DFT results

Formula	System	Functional	Remark	Average Al bond length [Å]	Shortest Al–ligand distance [Å]	Al-site ECoN	Maximum displacement of aluminum atoms from their ideal sites [Å]	Maximum displacement of oxygen atoms from their ideal sites [Å]
Ruddlesden-Popper-type Sr5Ti4O13 in which Ti is partly replaced by Al and Nb (1 and 1, respectively, per 2 formula units)	most stable arrangement identified, C2 cell fully relaxed at 0 GPa	r²SCAN+rVV10	not checked against measurements	1.918	1.909	6	0.01	0.08